DFT results

Al7 N8 Sc1 in Cm, #8, Cd-on-Sc substitution (Cd_{Sc}), alloy with an ordered atomic arrangement by r²SCAN with HSE06 band edges + a polaron self-interaction correction (remark: may be too deep; the host's gap may be too narrow; this method missed its lab check) -> ε(-/0) − E_v 1.46 eV, E_c − ε(-/0) 3.89 eV